clean rutile GeO₂ (110) surface, ordered monolayer of the carboxylic acid C13H26O2 (R-COOH → RCOO* + H*, R = dodecyl, H* on a surface anion), 2-molecule cell, 3.74 molecules/nm²
functional: optB88-vdW on rev-vdW-DF2 geometries
remark: this kind of calculation missed its lab check; sensitive to the slab's thickness; such changes were mostly too negative
work function shift relative to the uncoated surface, from the vacuum potential step in the absence of band bending: -2.49 eV

monoclinic hafnium(IV) oxide, S_{O}-W_{Hf} complex, charge -1, spin 3/2, on the O site with 3 Hf at a mean 2.08 Å, about C1 symmetry, nucleus: S with 1 W at 2.29 Å and 2 Hf at 2.40 to 2.49 Å, part of the defect, 2.29 Å from the atom with the most spin
functional: HSE06
remark: the isotropic part lacks core polarization
isotropic ³³S hyperfine constant: -3.83 MHz
³³S axial hyperfine coupling constant b (where A∥ = a + 2b): -1.01 MHz